rearranged hydroxylated (OH-terminated) hexagonal La2O3(0001) surface at an adsorbed HCl coverage of 3.3 nm⁻², 1.20 nm² cell by r2SCAN+rVV10 (remark: a rebuilt layer, which a real surface needn't reach; from a provisional projection) => ICOHP_avg,before of retained La–O back bonds for surface La that ends up bonded to 1 added Cl -2.99 eV, mean ICOHP of remaining lanthanum–oxygen back bonds after the modification at surface La attached to 1 added Cl -3.23 eV